crystal & functional & zone efficiency of a planar lens at 365 nm [%] \\
\hline
pyroxene-type BiGaO3 & Meep, on r2SCAN with the gap of HSE06 & 77.9 \\